Simulation summary

Task: estimate the DFT (PBEsol) result for Mn_6 on clean β-Mo2N(001) (remark: the same calculation in r2SCAN+rVV10 missed its lab check; reactions weren't searched for, so a lower one may exist).
Answer: energy of the configuration with broken surface bonds relative to the lowest-energy intact one -0.49 eV

Task: estimate the r2SCAN meta-GGA result for an O atom (bonded to 1 Ga and 3 Zn; 3.41 Å from the defect) at an O vacancy holding two H (charge 0; as two H on metals; the missing O was bonded to 2 Ga and 1 Zn; nearest metals Zn at 1.7 Å, Ga at 2.3 Å, Ga at 2.3 Å, Zn at 3.4 Å and Ga at 3.4 Å) in amorphous Ga-Zn mixed oxide with a molar Ga-to-Zn ratio of 1:2 (remark: such values missed their lab check; a learned potential made the glass).
Answer: ¹⁷O QCC (C_Q) 2.00 MHz and EFG tensor asymmetry 0.70

Task: estimate the optB88-vdW//rev-vdW-DF2 result for CHCHCHCHCH on the (100) surface of iridium (remark: the same calculation in rev-vdW-DF2 missed its lab check; some starts fell apart, so it may be short-lived).
Answer: formation energy (reference species: CH4(g), H2(g)) 3.37 eV

Task: estimate the DD-PBE0 on HSE06 geometries result for a defect pair of a N substitutional on O and a Ti substitutional on Hf in polar orthorhombic hafnium(IV) oxide (space group Pca21) (charge 0, spin 1/2, on the O site with 3 Hf at a mean 2.10 Å, about C1 symmetry, nucleus: Hf with 6 O at 2.02 to 2.26 Å and 1 N at 2.26 Å, 2.26 Å from the atom with the most spin) (remark: this charge is never the stable one; the electron may be partly the host's own).
Answer: net spin within the atom's Voronoi cell -0.005 electrons

Task: estimate the r2SCAN+rVV10 result for initially bare In0.5Ga0.5As(110), after adsorbing 4.1 Cl per nm² (1.46 nm² cell) (remark: a rebuilt layer, which a real surface needn't reach; from a provisional projection; the alloy is an ordered stand-in).
Answer: ICOHP before modification, averaged over the intact back bonds between As and lifted surface In bound to 2 added Cl -4.79 eV and ⟨ICOHP⟩ of intact In–As back bonds after modification (lifted surface In carrying 2 added Cl) -4.03 eV

Task: estimate the r2SCAN+rVV10 result for a Cl atom (bonded to Hf; one of 2 alike) of intact adsorbed HfCl4 on clean Si0.5Ge0.5(100)-p(2×2) with buckled dimers (0.82 nm⁻² coverage) (remark: one random arrangement of the alloy).
Answer: r(Cl-Hf) 2.32 Å and height relative to the topmost heavy atom of the surface before adsorption 3.5 Å

Q: What does harmonic transition-state theory on rev-vdW-DF2 give for Ru(C6H6)(chd)* → Ru(cyclo[CCHCHCHCHCH])(chd)* + H* on Ru(0001) with 7.5 CO/nm² preadsorbed (1.59 nm² cell, chd: 1,3-cyclohexadiene) (remark: this method missed its lab check on clean surfaces' barriers; an adsorbate's ring lies on the surface, and has nearly left its metal)?
A: The log₁₀(k_−1/s⁻¹), reverse step, per site with θ = 1 for each reacting adsorbate, T = 300 °C is -7.8.

Q: What does optB88-vdW on rev-vdW-DF2 geometries give for an ordered monolayer of the carboxylic acid C5H10O2 (R-COOH → RCOO* + ½ H2, R = butyl) on clean Re(0001) (Γ = 4.36 molecules nm⁻², 2/cell) (remark: not checked against measurements; noisy by about 0.05 eV)?
A: The WF of the uncoated surface is 5.26 eV.

Task: estimate the PW6B95-D3(BJ)//ωB97X-D3(BJ) result for the reaction of Rh(CH2CHCH2)3 with Si2Cl6 to form Rh(CH2CHCH2)2(SiCl3) and SiCl3CH2CHCH2 in the gas phase (remark: not checked against measurements; part of the path wasn't followed, so the barrier may be higher).
Answer: singlet TS enthalpy relative to isolated reactants (T = 298 K) 103.7 kJ mol⁻¹

Task: estimate the r2SCAN meta-GGA result for an O atom (bonded to 1 In and 2 Ga; 3.18 Å from the defect) at interstitial H (charge -1; as H on metal; nearest metals Ga at 1.6 Å, Ga at 2.3 Å, Ga at 2.4 Å, Ga at 2.8 Å and Ga at 3.0 Å) in amorphous In-Ga mixed oxide with a molar In-to-Ga ratio of 1:5 (remark: such values missed their lab check; a learned potential made the glass; usually not the lowest form at this charge).
Answer: ¹⁷O QCC (C_Q) 4.61 MHz and EFG tensor asymmetry 0.06

Q: What does DFT (PBEsol) give for zinc blende GaN doped with 8.33% Fe on the cation sites (fully relaxed Ga44Fe4N48 supercell, one special quasi-random structure) (remark: not checked against measurements; an electronic state is unsure)?
A: The ΔE relative to wurtzite is 12.5 meV per formula unit.

Task: estimate the HSE06 on r2SCAN geometries result for an O atom (bonded to 3 Ga; 2.67 Å from the defect) at an O vacancy holding one H (charge -1; as H on metal; the missing O was bonded to 2 Ga and 1 Zn; nearest metals Ga at 1.4 Å, Ga at 1.8 Å, Zn at 2.8 Å, Ga at 3.2 Å and Ga at 3.3 Å) in amorphous Ga-Zn oxide (Ga:Zn = 5:1) (remark: such values missed their lab check; a learned potential made the glass; metals trap two of the electrons).
Answer: ¹⁷O QCC (C_Q) 5.98 MHz

Task: estimate the HSE06 hybrid DFT result for an O vacancy near the interface of HfO2/SiO2 on the (110) surface of Si (0.5 Å into the amorphous SiO2 from interface 1, the upper (110) face of Si against SiO2, total charge +1, reaction: among the atoms of Si-H-Si, a step that breaks Si-H and forms Si-Si and O-H) (remark: one path at one site in one model; a more direct path may be much lower; more than one step, with one saddle converged; not checked against measurements).
Answer: E_a,fwd 1.54 eV

Q: What does ωB97M-V/C-PCM//B3LYP-D4 give for aqueous Si–O bond cleavage by H2O, assisted by H3PO4, in the low-k organosilicate model cluster Si(CH3)(OH)2-OH (with 3 extra explicit water molecules and 1 M etchant, via a direct route with no adduct, other than the lowest route identified) (remark: this method missed its lab check)?
A: The Gibbs free energy barrier at 25 °C (largest rise from the reactants or any preceding minimum) is 90.3 kJ mol⁻¹.

Q: What does HSE06 on r2SCAN geometries give for a Zn atom (bonded to 4 O; 3.76 Å from the defect) at an O vacancy (charge +2; the missing O was bonded to 1 Ga and 3 Zn; nearest metals Zn at 2.0 Å, Zn at 2.1 Å, Zn at 2.1 Å, Ga at 2.5 Å and Zn at 3.2 Å) in amorphous In-Ga-Zn-O (In:Ga:Zn = 1:3:6) (remark: such values missed their lab check; a learned potential made the glass)?
A: The ⁶⁷Zn quadrupole coupling C_Q (eQV_zz/h) is -20.7 MHz.

Task: estimate the RPBE//rev-vdW-DF2 result for HCN* → CN* + H* on Rh(100) (remark: not checked against measurements).
Answer: surface reaction energy ΔE, each adsorbate in its own cell -0.06 eV